Computed values

When an O vacancy near the SiO2/Si0.75Ge0.25(001) interface, Si0.75Ge0.25 coherently strained to Si (5.7 Å into the amorphous SiO2 from interface 1, total charge 0, reaction: Si-Si + H2 → Si-H + H-Si) is calculated with r2SCAN (remark: one path at one site in one model; not checked against measurements), the forward barrier is 1.67 eV, the reverse barrier is 3.39 eV and the reaction energy (final less initial state) is -1.72 eV. When the •Si≡Si3 defect near the HfSiO4/Si(001) interface (0.6 Å into the Si from interface 1, the upper (001) face of Si against HfSiO4, total charge 0, reaction: Si• + H2 → Si-H + H) is calculated with HSE06 (remark: one path at one site in one model; the released atom ends up bonded, not free; this method missed its lab check), the forward barrier is 1.07 eV. We ran RPBE on a regular In-O bond near the interface of amorphous SiO2 on amorphous InGaZnO4 (1.8 Å into the amorphous InGaZnO4 from interface 1, total charge 0, reaction: In-O + H2 → In-H + H-O) (remark: one path at one site in one model; not checked against measurements) and found that its forward barrier is 0.28 eV, its reverse barrier is 0.05 eV and its reaction energy (final less initial state) is 0.23 eV. When a Si3≡C• dangling bond near the Al2O3/4H-SiC(0001) interface (0.9 Å into the 4H-SiC from interface 2, the C face, (000-1), of 4H-SiC against Al2O3, total charge 0, reaction: C• + H2 → C-H + H) is calculated with HSE06 (remark: one path at one site in one model; the released atom ends up bonded, not free; this method missed its lab check), the forward barrier is 0.03 eV. When a Si dangling bond bonded to two O atoms and one Si atom near the interface between SiO2 and Si(110) (1.4 Å into the amorphous SiO2 from interface 1, total charge 0, reaction: Si• + HCl → Si-Cl + H) is calculated with RPBE (remark: one path at one site in one model; not checked against measurements), the forward barrier is 0.49 eV, the reverse barrier is 0.35 eV and the reaction energy (final less initial state) is 0.14 eV. When a Ge dangling bond (backed by three O) near the interface of GeO2 on Ge(001) (3.7 Å into the amorphous GeO2 from interface 2, total charge +1, reaction: Ge-H + H on an anion → bare Ge + H2) is calculated with r2SCAN (remark: one path at one site in one model; not checked against measurements), the forward barrier is 1.37 eV. When V_O near the a-Al2O3/a-InGaZn4O7 interface (0.2 Å into the amorphous InGaZn4O7 from interface 2, total charge +1, reaction: H in the O vacancy → the vacancy + H on a nearby anion) is calculated with HISS (remark: one path at one site in one model; may include a change elsewhere in the stack; not checked against measurements), the forward barrier is 1.81 eV. We ran HISS on an O vacancy near the interface of SiO2 on relaxed Si0.25Ge0.75(001) (0.1 Å into the Si0.25Ge0.75 from interface 1, total charge 0, reaction: Si-Si + H2O → Si-OH + H-Si) (remark: one path at one site in one model; not checked against measurements) and found that its forward barrier is 2.42 eV, its reverse barrier is 2.21 eV and its reaction energy (final less initial state) is 0.20 eV. When a Si₂Ge≡Ge• centre near the SiO2/relaxed Si0.5Ge0.5(001) interface (0.9 Å into the Si0.5Ge0.5 from interface 1, total charge 0, reaction: Ge• + H2 → Ge-H + H) is calculated with LC-ωPBE (remark: one path at one site in one model; the released atom ends up bonded, not free; the same calculation in HSE06 missed its lab check), the forward barrier is 1.31 eV, the reverse barrier is 1.25 eV and the reaction energy (final less initial state) is 0.05 eV. We ran HISS on V_O near the a-Al2O3/a-InGa3Zn2O8 interface (2.3 Å into the amorphous InGa3Zn2O8 from interface 2, total charge +1, reaction: H in the O vacancy → the vacancy + H on a nearby anion) (remark: one path at one site in one model; not checked against measurements) and found that its forward barrier is 1.58 eV. We ran HSE06 on a threefold-coordinated Si atom (O_3≡Si•) near the interface of SiO2 on polar 4H-SiC faces (4.6 Å into the amorphous SiO2 from interface 1, the Si face, (0001), of 4H-SiC against SiO2, total charge +1, reaction: Si-H + H on an anion → bare Si + H2) (remark: one path at one site in one model; the bonds that change differ from those named; this method missed its lab check) and found that its forward barrier is 1.21 eV, its reverse barrier is 0.74 eV and its reaction energy (final less initial state) is 0.46 eV. When a near-interface N dangling bond back-bonded to two Ga and one Al for Si3N4 on polar Al0.25Ga0.75N faces (1.0 Å into the Al0.25Ga0.75N from interface 2, the N face, (000-1), of Al0.25Ga0.75N against Si3N4, total charge 0, reaction: N• + H2 → N-H + H) is calculated with HISS (remark: one path at one site in one model; the dangling bond's spin starts on another atom; the bonds that change differ from those named; the released atom ends up bonded, not free; an end point may not be fully relaxed; more than one step, with one saddle converged; the path dips below its start; not checked against measurements), the forward barrier is 0.22 eV. When a Si DB backed by three N atoms near the interface of Si3N4 with the polar faces of GaN (1.0 Å into the amorphous Si3N4 from interface 2, the N face, (000-1), of GaN against Si3N4, total charge 0, reaction: Si• + H2 → Si-H + H) is calculated with HSE06 (remark: one path at one site in one model; not checked against measurements), the forward barrier is 0.57 eV. We ran HISS on a regular O atom near the interface of amorphous SiO2 on β-Ga2O3(-201) (1.3 Å into the amorphous SiO2 from interface 2, total charge +1, reaction: among the atoms of O-H, a step that breaks Ga-O, Ga-O and O-H and forms O-H) (remark: one path at one site in one model; a more direct path may be much lower; not checked against measurements) and found that its forward barrier is 0.79 eV. When an In dangling-bond defect (two In–As back bonds, one In–O) in the interfacial region of HfO2 on In-terminated InAs(001) (0.3 Å into the InAs from interface 1, the upper cation-terminated (001) face of InAs against HfO2, total charge +1, reaction: In-H + H in a bond of the channel → bare In + H2) is calculated with HISS (remark: one path at one site in one model; the bonds that change differ from those named; not checked against measurements), the forward barrier is 0.93 eV, the reverse barrier is 0.91 eV and the reaction energy (final less initial state) is 0.02 eV. We ran r2SCAN on the oxygen monovacancy in the near-interface region of HfO2/SiO2 on (001) Si0.75Ge0.25 under Si-matched in-plane strain (0.3 Å into the Si0.75Ge0.25 from interface 1, the upper (001) face of Si0.75Ge0.25 against SiO2, total charge 0, reaction: Si-Si + HF → Si-F + H-Si) (remark: one path at one site in one model; not checked against measurements) and found that its forward barrier is 1.15 eV, its reverse barrier is 1.69 eV and its reaction energy (final less initial state) is -0.54 eV.